First-principles data

KAgZrF6 [P312] / r²SCAN / mean electronic dielectric constant ε$_{∞}$: 2.074 / n$_{∞}$ (orientational average): 1.440 / signed birefringence (n$_{ε}$ − n$_{ω}$): -0.070